Simulation summary

## monoclinic HfO2 (P21/c), Pb on Hf's site, charge +1, spin 1/2, about C1 symmetry, nucleus: Pb with 7 O at 2.10 to 2.35 Å, part of the defect, 2.35 Å from the atom with the most spin
PBEsol on HSE06 geometries results
remark: the isotropic part lacks core polarization
a_iso for ²⁰⁷Pb: -199 MHz
anisotropic ²⁰⁷Pb hyperfine constant b (A∥ = a + 2b): -3.44 MHz

## (0001)-oriented β-Si3N4 with 6.0 NH2 and 6.0 NH surface species per nm², band of the symmetric Hf-N stretch of NH2 bonded to Hf (one mode per cell) at the reacting site after the step N-Hf(NH2)(NEtMe)2* + NH3 → N-Hf(NH2)2(NEtMe)* + HNEtMe (earlier: Hf(NEtMe)4 binds at N-H and loses NEtMe as HNEtMe, then NH3 replaces the grafted group's NEtMe with NH2, releasing HNEtMe), simulation cell of 1.5 nm²
rev-vdW-DF2 results
remark: the product may have lower forms
avg. bond length (stretching bonds): 2.058 angstrom

## Ge diffusion along the coincident-site Rh(111)/SiO2(0001) heterointerface (O-terminated α-quartz SiO2), commensurate 13:4 interface supercell, rotated 13.9°, SiO2 strained -1.5%/-1.5%
RPBE results
remark: the same calculation in r2SCAN missed its lab check; an idealized interface
migration barrier of the Ge_Rh–V_Rh complex in the [-101] direction: 2.02 eV
migration barrier of the Ge_Rh–V_Rh complex in the [1-21] direction: 2.02 eV

## α-Al2O3 (R-3c), C replacing Al next to Ca replacing Al (C_{Al}–Ca_{Al}), charge state -3, C1 symmetry
DFT (r2SCAN) results
defect bond length d_C-O (shortest): 1.409 angstrom
total spin moment m_spin: 1 μ_B

## vacant Si site near the interface between a SiO2 overlayer and Si0.75Ge0.25(001) constrained to the in-plane lattice of Si, in the Si0.75Ge0.25, 7.8 Å away from interface 1, site bonded to 1 germanium and 3 silicon atoms
hybrid DFT (HSE06) results
remark: one site in one model
spin-only total magnetic moment of the supercell, charge state -2: 0.00 μ_B
shortest Si–Ge separation across the vacancy, charge state -2: 2.59 angstrom

## Hf0.5Zr0.5O2 (orthorhombic, (100) orientation) on SiO2 (amorphous), Zr atom (bonded to 6 O at 2.03 to 2.49 Å and 1 N at 2.06 Å; bonded to the added N; 1.4 Å into the orthorhombic Hf0.5Zr0.5O2 from the interface) at an O vacancy with added N (charge -1; 0.3 Å into the orthorhombic Hf0.5Zr0.5O2 from the interface) in a stack
PBEsol ΔSCF on HSE06 geometries results
remark: atoms' shifts narrowly missed their lab check; one small model of the interface; the alloy is an ordered stand-in
Zr 3d BE shift with respect to the mean line of pristine o-Hf0.5Zr0.5O2: -0.53 eV
initial-state part of the Zr 3d CLS referenced to the defect-free o-Hf0.5Zr0.5O2 mean line: -0.55 eV
total minus initial-state Zr 3d binding-energy shift, both referenced to the average inside orthorhombic Hf0.5Zr0.5O2 without the defect: 0.02 eV

## α-cristobalite SiO2(101) surface with 4.9 single silanol groups per nm², band of the bend of OH bonded to Si (mixed with the Si-O stretch of OH bonded to Si; the lower in wavenumber of 2 such; one mode per cell) at the reacting site before the step O-HfCl3* + NH3 → O-HfCl2(NH2)* + HCl (earlier: HfCl4 binds at O-H and loses Cl as HCl), simulation cell of 1.6 nm²
rev-vdW-DF2 results
remark: not checked against measurements
absolute IR intensity A per cell (E-field perpendicular to the surface): 88 km/mol

## the gas-phase insertion RuOF4 + SiF2 → RuO(SiF3)F3
ωB97X-D3(BJ) results
remark: a species has a lower, rearranged form
Ru···F distance for the cleaved bond in the product: 3.27 angstrom
Ru–F Mayer bond order in the product (broken bond): 0.00
r(Ru–Si) for the bond formed in the product: 2.39 angstrom
MBO(Ru–Si) for the new bond in the product: 0.83
r(Si–F) for the bond formed in the product: 1.57 angstrom
MBO(Si–F) for the new bond in the product: 1.23

## Ru thermal ALD on Ru(0001) with Ru(chd)(CO)3 as the precursor and CH3CH2OH as the co-reactant, doses: 10 Pa for 2 s then 100 Pa for 10 s, with 5 s purges, chd: 1,3-cyclohexadiene
a mean-field microkinetic model on r2SCAN+rVV10//rev-vdW-DF2 (worse than guessing on published processes) results
remark: this model missed its lab check; the model has no sink for the precursor's carbon, so any that stays limits growth; unlimited, CVD-like growth from an endless supply of gas, with solid C favoured; not yet steady
net Ru atom uptake per ALD cycle at 300 °C: 12 atoms/nm²
net Ru atom uptake per ALD cycle at 400 °C: 4200 atoms/nm²

## m-ZrO2, interstitial Zr (Zr_{i}), N↑ − N↓ equivalent to 1 μB at q = +1 and 0 μB at q = 0
HISS results
remark: such barriers missed their lab check, and real ones can be far lower
classical barrier for electron capture at charge state +1 (configuration-coordinate diagram): 0.01 eV
Marcus electron-capture barrier, q = +1: 0.00 eV

## amorphous InGaZnO4, reaction Zn-O + H2 → Zn-H + H-O of one molecule with one Zn-O bond, at one 1.99 Å bond picked as typical, with the attacked Zn bonded to 4 O, and the leaving O to 3 Zn and 1 In at angles of 107°, 108° and 126° to the bond, at the transition state
r2SCAN+rVV10 results
remark: a learned potential made the glass; other bonds change too; reducing the cations instead may be far more favourable
imaginary vibrational frequency with the remaining glass atoms frozen: 665 cm⁻¹
d(Zn–O) between the attacked and leaving atoms: 2.46 angstrom
Zn···H separation of the attacked centre and the guest molecule's attacking atom: 1.94 angstrom
distance between the molecule's attacking and transferred hydrogen atoms: 0.93 angstrom
r(leaving O···transferred H): 1.31 angstrom

## amorphous oxide of Ga and Zn in the atomic ratio 1:1, O atom (bonded to 3 Ga and 1 Zn; to 2 Ga and 1 Zn without the defect; 2.85 Å from the defect) at an O vacancy (charge 0; the missing O was bonded to 2 Ga and 1 Zn; nearest metals Ga at 1.5 Å, Ga at 1.6 Å, Zn at 2.3 Å, Zn at 3.3 Å and Ga at 3.6 Å)
DFT (r2SCAN) results
remark: such values missed their lab check; a learned potential made the glass
C_Q (e²qQ/h) of ¹⁷O: -3.59 MHz
asymmetry parameter of the nuclear quadrupole interaction: 0.67

## amorphous phase of In-Ga-Zn-O with 5:1:6 cation stoichiometry, O atom (bonded to 1 In, 1 Ga and 2 Zn at 1.88 to 2.27 Å), defect-free, melt-quenched sample 6
LAK on r2SCAN geometries results
remark: such values missed their lab check; a learned potential made the glass
C_Q (e²qQ/h) of ¹⁷O: -2.44 MHz

## aqueous Si(GeH3)(SiH3)(OH)-GeH3 + HF reaction (Si–Ge cleavage, SiGe cluster model), with 3 extra explicit water molecules and 1 M etchant, via an associative route other than the lowest route identified
PBE0-D3(BJ)/SMD//B3LYP-D4 results
remark: this method missed its lab check; rough, as a constrained structure stands in for a saddle; ωB97M-V's barriers for Ge and SiGe are far above those from measured etch rates
Gibbs free energy barrier at 25 °C (largest rise from the reactants or any preceding minimum): 79.6 kJ mol⁻¹

## Co/Si-terminated CoSi(100) with one Co atom 0.1 Å below the surface replaced by Sc, Sc moves off-site on relaxation
rev-vdW-DF2 results
remark: this method missed its lab check on pure metals
segregation energy ΔE_seg referenced to a like site 4.3 Å beneath the surface (negative values favour this site): -2.39 eV

## Ti(CH3)Cl* dissociation into TiCl* and CH3* on the Si/Ti-terminated Ti5Si3(0001) surface
optB88-vdW//rev-vdW-DF2 results
remark: the same calculation in rev-vdW-DF2 missed its lab check; the program warned about an electronic state
activation energy (Ea) relative to the adsorbed reactant state: 0.59 eV

## O interstitial near the amorphous HfO2/amorphous InGaZnO4 interface, 3.8 Å into amorphous HfO2 from interface 1, bonded to 3 Hf at charge +2 and to 1 Ga + 2 Hf + 1 In at charge -2
hybrid DFT (HSE06) results
remark: one site in one model; the defect moves or rebonds away from this site; not converged with the cell's size; this method missed its lab check; includes rebonding
mass-weighted atomic displacement on charge capture or emission, ΔQ (+2/0): 21.5 amu^½ Å

## amorphous In-Ga-Zn oxide (In:Ga:Zn = 1:3:6), In atom (bonded to 4 O at 2.02 to 2.09 Å), defect-free, quenched sample 7
r2SCAN with semicore states results
remark: such values missed their lab check, which had only other elements; a learned potential made the glass
C_Q (e²qQ/h) of ¹¹⁵In: -152 MHz

## gaseous FeBr2(CO)4, name: dibromotetracarbonyliron
binary-encounter-Bethe (BEB) theory on G0W0 levels//ωB97X-D3(BJ) results
remark: not checked against measurements
total electron ionization (EI) cross-section maximum: 23.3 Å²
energy of the electron-impact ionisation cross-section maximum: 83 eV

## amorphous In-Ga-Zn oxide (In:Ga:Zn = 1:1:4), O atom (neighbours Ga at 1.82 Å (which has 4 O), Zn at 1.88 Å (4 O), Zn at 1.96 Å (4 O)), defect-free, quenched sample 6, 1 eV broadening, energy scale calibrated to ZnO's measured peak
r2SCAN with a full core hole results
remark: not checked against measurements; a learned potential made the glass
X-ray absorption cross-section σ at O K-edge peak 1 of 2: 0.73 Mb
σ_peak (O K-edge, 2nd of 2 peaks): 1.25 Mb

## elementary step Si2H6_ad → 2 SiH3_ad on Mo(110) with a F precoverage of 7.1 × 10¹⁴ atoms/cm², A = 1.12 nm²
RPBE//rev-vdW-DF2 results
remark: the layer rearranges into a higher form than its reference, and a lower one may exist; an adsorbate has partly split; an adsorbed state may be short-lived; it may split as it lands; no saddle, and the path may rise further; the top lies below the separated reactants or products
maximum energy along the proposed reaction path, relative to the adsorbed reactant: 0.34 eV

## CH3N on the Al-terminated (100) surface of NiAl
RPBE//rev-vdW-DF2 results
remark: the same calculation in rev-vdW-DF2 missed its lab check
ΔE_form with CH4, NH3 and H2 gases as the energy reference: 0.66 eV

## pristine Ta(110), ordered monolayer of the amine C4H11N (R-NH2 → RNH2*, R = butyl)
rev-vdW-DF2 results
remark: this kind of calculation missed its lab check
molecular areal density of lowest energy per molecule (candidates 3.72, 4.35 and 5.21): 3.72 molecules/nm²

## a-HfO2/a-InGaZn4O7 stack, Al on Zn's site with added H (charge +2; 3.6 Å into the amorphous InGaZn4O7 from the interface; nearest its centre are Al at 1.4 Å, H at 1.4 Å and O at 1.7 Å) in a stack
PBEsol on HSE06 geometries results
remark: atoms' shifts narrowly missed their lab check; one small model of the interface
defect-induced initial-state ΔEB(O 1s) for one atom at a distance of 1.7 Å from the defect center: 0.88 eV
defect-induced initial-state ΔEB(O 1s) for one atom at a distance of 1.9 Å from the defect center: 0.29 eV
defect-induced ΔEB(O 1s) (initial state, one atom 2.0 Å from the defect center, lower of 2 distinct values there): 0.14 eV
defect-induced O 1s XPS binding energy shift in the initial-state approximation for the one atom of the higher-valued of 2 types located 2.0 Å from the center of the defect: 1.53 eV
defect-induced initial-state ΔEB(In 3d) for one atom at a distance of 2.5 Å from the defect center: 0.65 eV
defect-induced initial-state ΔEB(O 1s) for one atom at a distance of 2.6 Å from the defect center: 0.36 eV

## GaSb (F-43m), S on Sb's site at the Ga core of the 90° Shockley partial, Burgers vector 1/6⟨112⟩, line along ⟨110⟩, glide plane (111), core structure: glide set, with the double-period reconstruction, one defect per 17.3 Å of line
DFT (r2SCAN) results
remark: this method missed its lab check in Si; includes the potential of a charged line, which depends on the cell
segregation energy to the dislocation for charge state +1, sign chosen so that positive means attraction: 0.66 eV

## thermal Ir ALD on Ir(100) with [Ir(hfac)(CO)2] as precursor and H2 as co-reactant, doses: 10 Pa for 2 s then 100 Pa for 10 s, with 5 s purges, hfac: hexafluoroacetylacetonate
a mean-field microkinetic model on optB88-vdW//rev-vdW-DF2 (worse than guessing on published processes) results
remark: this model missed its lab check; the model has no sink for the precursor's carbon, so any that stays limits growth; no sign that the precursor is stable
top of the ALD temperature window over a 50 to 400 °C sweep: 400 °C

## wurtzite AlN with In on 8.33% of the cation sites and La on 8.33% of the cation sites, stress-free, one quasi-random Al40In4La4N48 cell, uniform polarization reversal through the layered hexagonal structure
DFT-LDA results
remark: not checked against measurements
polarisation switching barrier: 271.4 meV per formula unit
relative energy of the reversed state (initial state = 0, dopants not redistributed): 4.7 meV per formula unit
half of the polarisation reversal 2P_s along the c-axis: 126.3 μC cm⁻²

## amorphous In-Ga-Zn oxide (In:Ga:Zn = 2:1:2), In atom (bonded to 5 O; 2.57 Å from the defect) at interstitial H (charge -1; as a hydroxyl; nearest metals In at 2.6 Å, Zn at 2.6 Å, Zn at 2.6 Å, In at 2.7 Å and In at 2.8 Å)
HSE06 on r2SCAN geometries results
remark: such values missed their lab check, which had only other elements; a learned potential made the glass; it may ionize in a larger cell; metals trap two of the electrons, and in HSE06 such forms are almost never as stable as charge +1
C_Q (e²qQ/h) of ¹¹⁵In: 53 MHz

## clean (110) facet of RuO2, ordered monolayer of the carboxylic acid C13H26O2 (R-COOH → RCOO* + H*, R = dodecyl, H* on a surface anion), 3.4 molecules per square nanometre, with 2 in the computational cell
rev-vdW-DF2 results
remark: not checked against measurements; r2SCAN+rVV10's magnetism here may be an artefact; without spin, though the layer may be magnetic
energy of reaction per attached molecule starting from the unfunctionalised substrate and the gas (negative if downhill): -3.27 eV
areal reaction energy ΔE/A (uncoated surface and gas as reference, ΔE < 0 favorable): -11.1 eV/nm²

## amorphous phase of In-Ga-Zn-O with 1:4:1 cation stoichiometry, Zn atom (with a share of the trapped electrons; neighbours O at 2.00, 2.00, 2.23 and 2.39 Å; nearest metal Ga at 2.33 Å; 2.39 Å from the defect) at interstitial H (charge -1; as a hydroxyl; nearest metals Zn at 2.4 Å, Ga at 2.5 Å, Zn at 2.6 Å, Ga at 2.6 Å and In at 3.1 Å)
LAK ΔSCF on r2SCAN geometries results
remark: not checked against measurements; a learned potential made the glass; metals trap two of the electrons, and in HSE06 such forms are almost never as stable as charge +1; includes a lasting rearrangement of the glass; without the cell's charged background, about 0.2 eV higher per unit of positive charge
core-electron binding energy shift ΔCEBE of Zn 2p from the Zn mean in the defect-free film: -0.14 eV

## clean β-Ga2O3(010) surface, surface O atom (bonded to 2 Ga, and to Al of the adsorbate; 0.4 Å above the adsorbate-free surface's top heavy atom) beside reacted AlMe3 (split into C2H6Al (on Ga and O) and CH3 (on Ga)), adsorption density 0.73 nm⁻²
r2SCAN ΔSCF on r2SCAN+rVV10 geometries results
remark: its lab check passed, but had no case like this; the surface is metastable, as it has a lower form; other products may be lower
O 1s BE (vs. E_vac of the adsorbate-free surface, one-point calibration to experiment): 537.76 eV
XPS chemical shift of O 1s from the substrate component: 1.42 eV
O 1s XPS shift due to initial-state effects, measured from the substrate's own peak: 1.30 eV
core-hole screening contribution to the O 1s BE shift relative to the substrate signal: 0.12 eV

## MoSi2 (I4/mmm), interstitial P, most stable site, P taken from PH3 with release of H2
r2SCAN+rVV10 on rescaled r2SCAN geometries results
remark: not checked against measurements
dissolution energy neglecting zero-point vibrations: 5.57 eV
energy of solution corrected for zero-point vibrations using r2SCAN frequencies: 5.40 eV